First-principles data

pristine Pt(111) compared to a-SiO2 with a surface OH density of 4.1 per nm², initial uptake of tricarbonyl(trimethylenemethane)ruthenium after the inhibitor aniline (100 Pa; a layer with a one-molecule gap in each cell wherever it stays), 10 Pa precursor partial pressure / transition-state theory on r2SCAN+rVV10 (no better than guessing on published processes) (remark: this method missed its lab check on sticking probabilities; first steps on ideal surfaces, not a film's selectivity; one patch of a glass that a learned potential made; the reference surface relaxed to a lower form; the slab has a lower form; this approach missed its lab check on selectivity) / orders of magnitude by which uptake on Pt(111) is faster than on SiO2 at 150 °C: 7.6